We ran r2SCAN+rVV10 on a shorted MIM capacitor with a wurtzite Al0.86Sc0.14N(0001) dielectric and Ir(111) electrodes (thickness 8 cation planes, ordered alloy with the minority cation in zigzag chains, fcc Ir at the film's in-plane lattice, abrupt-interface single-domain model, at the interface carrying the positive bound charge (P pointing toward it)) (remark: not checked against measurements) and found that its area-normalised count of contacts from film aluminum to electrode iridium is 19.7 per nm², its minimum d(Al–Ir) across the interface (film Al, electrode Ir) is 2.52 Å, its average length of interfacial contacts between Al atoms of the film and Ir atoms of the electrode is 2.79 Å, its area-normalised count of contacts from film scandium to electrode iridium is 6.6 per nm², its minimum d(Sc–Ir) across the interface (film Sc, electrode Ir) is 2.64 Å and its average length of interfacial contacts between Sc atoms of the film and Ir atoms of the electrode is 3.13 Å.